formula, case, functional, shortest bond from adsorbate N to surface Mo [Å], N-H bond length within the adsorbate [Å], N-N bond length within the adsorbate [Å]
NH2NH on the (321) surface of molybdenum precovered with 6.3 bromine atoms per nm², 1.11 nm² surface supercell, rev-vdW-DF2, 2.12, 1.03, 1.45